{"compound": "monoclinic thallium zirconium bromide Tl2ZrBr6", "space_group": "No. 12", "system": "(110) surface, 11.9 Å film", "method": "HSE06", "mean nearest-neighbour (NN) spacing [angstrom]": 2.788, "minimum distance between any two atoms [angstrom]": 2.615}
{"compound": "rhombohedral In1 Sb1 Se1 Te2", "space_group": "No. 166", "system": "ultrathin sheet, 2 layers", "method": "HSE06+D3", "mean nearest-neighbour (NN) spacing [angstrom]": 2.911, "thickness between the outermost atoms [angstrom]": 16.83, "average layer spacing d_avg [angstrom]": 9.961}
{"compound": "tetragonal barium cobalt nitride BaCo2N2", "space_group": "No. 140", "system": "(101) surface, 7.5 Å film", "method": "r2SCAN", "mean nearest-neighbour (NN) spacing [angstrom]": 1.983, "film thickness measured between the outermost atomic centers [angstrom]": 5.790, "minimum distance between any two atoms [angstrom]": 1.665}
{"compound": "YAuSi", "space_group": "P-6m2", "system": "(11-20) surface, 10.7 Å film", "method": "r2SCAN", "mean nearest-neighbour (NN) spacing [angstrom]": 2.634, "film thickness measured between the outermost atomic centers [angstrom]": 8.843, "minimum distance between any two atoms [angstrom]": 2.401}